DFT results

| formula | case | functional | remark | Zn 1s BE shift (initial state only) vs. mean Zn BE of the defect-free film [eV] | initial-state zinc 1s core-electron binding energy minus that of the same atom without the defect [eV] |
|---|---|---|---|---|---|
| underdense amorphous InGaZnO4 of density 4.75 g/cm³ | Zn atom (bonded to 4 O; 3.39 Å from the defect) at an O vacancy holding one H (charge -1; as H on metal; the missing O was bonded to 2 In, 1 Ga and 1 Zn; nearest metals Ga at 1.7 Å, Zn at 2.6 Å, In at 2.6 Å, In at 3.0 Å and Zn at 3.4 Å) | DFT (r2SCAN) | not checked against measurements; a learned potential made the glass; it may ionize in a larger cell; metals trap two of the electrons, and in HSE06 such forms are almost never as stable as charge +1; includes a lasting rearrangement of the glass; without the cell's charged background, about 0.2 eV higher per unit of positive charge; with the core hole its sign may differ | 0.32 | -0.09 |